According to r2SCAN meta-GGA, ZrO(SO₄) (C2/c) has a mass density of 3.49 g cm⁻³, a signed distance to the hull of all other phases (positive above) of 45 meV atom⁻¹ and an atomisation energy per atom of 5.63 eV atom⁻¹.

According to r2SCAN meta-GGA, the rhodium bismuth sulfide Rh₇Bi₄S₄ (C2/m) has a mass density of 9.69 g cm⁻³, a signed distance to the hull of all other phases (positive above) of 8 meV atom⁻¹, an atomisation energy per atom of 4.34 eV atom⁻¹ and a density of states at the Fermi level of 0.51 per eV per atom.